We ran HSE06 on Tc at the Zr position in baddeleyite (zirconium(IV) oxide) (net spin 1 μB at charge -4 and 0 μB at charge -5) (remark: one charge is never the lowest (negative U)) and found that its mass-weighted displacement ΔQ between the charge states (-4/-5) is 2.01 amu^½ Å and its largest displacement of an atom between the charge states (-4/-5) is 0.14 Å.
When an O atom (bonded to 3 Al of the surface) of reacted H2O2 (split into H2O (on Al) and O (on Al)) on uncovered (111) face of aluminum (coverage 0.91 per nm²) is calculated with RPBE ΔSCF on r2SCAN+rVV10 geometries (remark: not checked against measurements; other products may be lower), the core-level O 1s binding-energy shift (relative to O bonded to H and O in gaseous H2O2, after adding the adsorbate-free surface's work function) is -5.93 eV.
We ran DD-PBE0 on HSE06 geometries on Ge on Al's site next to a vacancy of Al in wurtzite AlN in P63mc (charge 0, spin 1, about C1 symmetry) and found that its net spin on all the Al atoms is 0.01 electrons, its net spin on all the Ge atoms is 0.00 electrons and its net spin on all the N atoms is 1.99 electrons.
When the reaction Ir(EtCp)(CO)2* → Ir(CO)2* + (EtCp)* on Ir(111) precovered with 5.6 CO per nm² (1.61 nm² cell) is calculated with r2SCAN+rVV10//rev-vdW-DF2 (remark: the same calculation in rev-vdW-DF2 missed its lab check on clean surfaces' barriers; any barrier to entering the layer is left out), the energy of the transition state relative to the gas-phase reactant is -3.01 eV.